Calculated properties

* NaScS2 in R-3m: r2SCAN average volume per atom 20.1 Å³ per atom
* ZrRuNiGa in F-43m: MACE-MPA-0 (machine-learned potential) lowest zone-center optical phonon frequency (negative if imaginary) 154.4 1/cm
* HgF in I4/mmm, at 4 GPa: HSE06+D3 lowest zone-center optical phonon frequency (negative if imaginary) 41.39 1/cm
* V2BC in Amm2: WC electronic density of states near the Fermi level (within about 0.2 eV) 0.514 states/eV per atom, Fermi velocity averaged over the Fermi surface 3.964 10⁵ m/s